HfZr2C3 [I4/mmm]
functional: WC
N(E) within ~0.2 eV of EF: 0.144 states/eV per atom

dhcp palladium
functional: optB88-vdW
N(E) within ~0.2 eV of EF: 2.259 states/eV per atom
average electron speed at the Fermi level: 2.248 10⁵ m/s

YLa [P3m1], [1-100], [11-20] shear strain component = +1.5%
functional: GGA-PBE
N(E) within ~0.2 eV of EF: 1.569 states/eV per atom
E(ε) − E(0): 0.427 meV atom⁻¹
shear stress σs: 0.274 GPa

L10 CuNi [P4/mmm]
functional: r²SCAN
remark: doubtful
N(E) within ~0.2 eV of EF: 1.030 states/eV per atom

InBAsSb [Pmm2], 3 GPa
functional: LAK
N(E) within ~0.2 eV of EF: 0.311 states/eV per atom
average electron speed at the Fermi level: 7.621 10⁵ m/s

Sn3LiO4 [Cmmm], 20 GPa
functional: LDA
remark: doubtful: it relaxed to a cell whose proportions differ from the given one's by over 8%
N(E) within ~0.2 eV of EF: 0.264 states/eV per atom

beta′-ZnAg
functional: PBEsol+SOC
N(E) within ~0.2 eV of EF: 0.249 states/eV per atom
average electron speed at the Fermi level: 13.93 10⁵ m/s

PtCo3Fe4 [Cmmm], uniaxial strain ∥ [010]: -1%
functional: GGA-PBE
N(E) within ~0.2 eV of EF: 0.986 states/eV per atom
spin polarization near the Fermi level: -69.63 %
max. atomic spin moment ms: 2.816 μB
E(ε) − E(0): 0.193 meV atom⁻¹
axial stress under uniaxial loading (tensile positive): -0.719 GPa

germanium diselenide (GeSe2), two-dimensional (2D) nanosheet, +0.8% equibiaxial in-plane strain
functional: GGA-PBEsol
remark: doubtful
N(E) within ~0.2 eV of EF: 0.295 states/eV per atom

ordered Hf0.5Zr0.5MoN2 [Pmm2]
functional: LAK
N(E) within ~0.2 eV of EF: 0.496 states/eV per atom

Al3Cu2Rh [Fmm2]
functional: SCAN
N(E) within ~0.2 eV of EF: 0.355 states/eV per atom

Pd2SrAs2 [P4/nmm]
functional: MS2
remark: doubtful
N(E) within ~0.2 eV of EF: 0.489 states/eV per atom

Ni6TlAlN2 [P4/mmm], +0.75% biaxial strain in the (001) plane
functional: GGA-PBEsol
N(E) within ~0.2 eV of EF: 0.556 states/eV per atom
E(ε) − E(0): 1.173 meV atom⁻¹
average in-plane stress (σxx + σyy)/2 (tensile > 0): 2.303 GPa

NiPdCoFe [Pmmm]
functional: LDA
N(E) within ~0.2 eV of EF: 0.795 states/eV per atom
average electron speed at the Fermi level: 3.393 10⁵ m/s
spin polarization near the Fermi level: -56.84 %
max. atomic spin moment ms: 2.793 μB

Zn3SSe2 [P-3m1], 3 GPa
functional: r²SCAN
N(E) within ~0.2 eV of EF: 0.139 states/eV per atom

boron phosphide (BP) [P63/mmc]
functional: PW91
N(E) within ~0.2 eV of EF: 0.264 states/eV per atom
average electron speed at the Fermi level: 10.42 10⁵ m/s

CuAl3S3Te2 [P-62m], lattice parameters set to Sc3CuS3Te2 values
functional: GGA-PBE
N(E) within ~0.2 eV of EF: 0.248 states/eV per atom

VTiCN [P4/mmm]
functional: WC
N(E) within ~0.2 eV of EF: 0.525 states/eV per atom
average electron speed at the Fermi level: 4.774 10⁵ m/s

Co3GeSi2 [Cmmm]
functional: LDA
N(E) within ~0.2 eV of EF: 0.958 states/eV per atom
spin polarization near the Fermi level: -33.00 %
max. atomic spin moment ms: 0.357 μB

Ti2CrCN2 [P-3m1], -2.25% biaxial strain in the (11-20) plane
functional: r2SCAN+rVV10
N(E) within ~0.2 eV of EF: 0.246 states/eV per atom
spin polarization near the Fermi level: -19.96 %
max. atomic spin moment ms: 2.522 μB

face-centered cubic zirconium
functional: GGA-PBEsol
N(E) within ~0.2 eV of EF: 1.413 states/eV per atom
average electron speed at the Fermi level: 5.201 10⁵ m/s

NiPtFe2 [Cmmm], uniaxial strain ∥ [001]: -3%
functional: LAK
N(E) within ~0.2 eV of EF: 0.552 states/eV per atom
average electron speed at the Fermi level: 5.213 10⁵ m/s
spin polarization near the Fermi level: -52.57 %
max. atomic spin moment ms: 3.118 μB

Cu4PtPdCo2 [P4mm], lattice parameters set to Co2NiPtCu4 values
functional: LDA
N(E) within ~0.2 eV of EF: 0.768 states/eV per atom
spin polarization near the Fermi level: -50.45 %
max. atomic spin moment ms: 1.634 μB

Ta6CN2 [P312]
functional: GGA-PBE
N(E) within ~0.2 eV of EF: 0.293 states/eV per atom

MoNbS4, two-dimensional (2D) nanosheet, -1% equibiaxial in-plane strain
functional: GFN1-xTB (tight binding)
N(E) within ~0.2 eV of EF: 0.777 states/eV per atom
E(ε) − E(0): 1.611 meV atom⁻¹
mean in-plane 2D stress (positive = tensile): -0.978 N/m

NbTiSi2 [Pmmm], uniaxial strain ∥ [010]: -1.5%
functional: LDA
N(E) within ~0.2 eV of EF: 0.585 states/eV per atom
average electron speed at the Fermi level: 4.599 10⁵ m/s
E(ε) − E(0): 1.578 meV atom⁻¹
axial stress under uniaxial loading (tensile positive): -2.457 GPa

ScZr2Al [Fm-3m]
functional: GGA-PBE
N(E) within ~0.2 eV of EF: 0.989 states/eV per atom
average electron speed at the Fermi level: 2.510 10⁵ m/s

Cu4AgNi [Cm]
functional: GGA-PBEsol
N(E) within ~0.2 eV of EF: 0.405 states/eV per atom

MoTaS2Te2 [P3m1], 3 GPa
functional: rev-vdW-DF2
N(E) within ~0.2 eV of EF: 0.628 states/eV per atom

Sn3CuO4 [P4mm], +3% (001) biaxial strain
functional: LDA
N(E) within ~0.2 eV of EF: 0.249 states/eV per atom

VNbTa [Imma], -2.25% (001) biaxial strain
functional: rSCAN
remark: doubtful: the average over energy may be far from the value at the Fermi level itself, and can even change the other way
N(E) within ~0.2 eV of EF: 0.896 states/eV per atom

SnMgO2 [P3m1], lattice parameters set to MgZnO2 values
functional: LDA
N(E) within ~0.2 eV of EF: 0.032 states/eV per atom